Computed values

With GGA-PBEsol, we obtain for RbSnInBr₄Cl₂ (C2, #5) (remark: doubtful: the cell and its end members may not have kept one structure) an energy of mixing from RbSnInCl6 and RbSnInBr6 in the P312 structure of -0.162 meV/atom.